DFT results

When Li2TaNbS6 in R3 (-1% biaxial strain in the (0001) plane) is calculated with GGA-PBE, the mean electron mass is 0.57 electron masses.